Computed values

SiO2 (silicon dioxide) (#179), -0.75% uniaxial deformation along [0001] by PBEsol → minimum optical phonon frequency ω_min at the Γ point (imaginary modes negative) -59.28 1/cm, mean electronic dielectric constant ε∞ 2.007, polarization-averaged long-wavelength refractive index 1.417, refractive index difference ne − no 0.002 [observed: unstrained SiO2 (quartz (amethyst), P3121): size of the birefringence = 0.009 (single crystal); unstrained SiO2 (quartz, P3121): refractive index = 1.553 (at 589.3 nm, 293 K); unstrained SiO2 (α-quartz, P3121): electronic permittivity = 2.4]
ZnGeO3 (C2/c) by PET-OMat-S (machine-learned potential) → average volume per atom 13 Å^3/atom
zinc-blende cadmium telluride by r²SCAN → Poisson's ratio from the Hill-averaged bulk and shear moduli 0.344, polycrystalline longitudinal elastic wave velocity vl 3.232 km s⁻¹, speed of sound (shear waves, polycrystal) 1.578 km s⁻¹, Debye temperature derived from elastic moduli 160.9 K [observed: Poisson's ratio = 0.4, longitudinal speed of sound = 3.4 km/s (zincblende, 300 K), transverse speed of sound = 1.7 km/s (zincblende, 300 K), Debye temperature = 158 K (sphalerite, best fit to thermal property data)]
InAlO3 (#8) by PBEsol → average distance from the In site to its first coordination shell 2.140 Å